DFT results

| Crystal | Symmetry | Functional | Result |
|---|---|---|---|
| rhombohedral Au6NiZn12 | R-3m | r2SCAN meta-GGA | electrons per atom (filled shells, Ni 3d) 9.1; band centre from the Fermi level (filled shells, Ni 3d) -1.84 eV; electrons per atom (filled shells, Au 5d) 9.8; band centre from the Fermi level (filled shells, Au 5d) -5.02 eV; electrons per atom (filled shells, Zn 3d) 10; band centre from the Fermi level (filled shells, Zn 3d) -7.76 eV |
| rhombohedral Br8Co2CsHg | R-3 | r2SCAN+U+rVV10 | electrons per atom (filled shells, Cs 5p) 6.0; band centre from the Fermi level (filled shells, Cs 5p) -6.65 eV; electrons per atom (filled shells, Hg 5d) 10; band centre from the Fermi level (filled shells, Hg 5d) -5.77 eV; electrons per atom (filled shells, Co 3d) 7.2; band centre from the Fermi level (filled shells, Co 3d) -3.37 eV |